Computed values

## Ba2SrIn2As4 (P-1, triclinic), substitutional Sb impurity at the As site (3-fold site), 1 out of 16
DFT (r2SCAN) results
substitutional energy: 0.34 eV

## Zr3CuAl3Ge2 (P-62m)
vdW-DF3-opt2 results
density of electronic states g(E) within roughly 0.4 eV on either side of the Fermi level: 0.375 states/eV per atom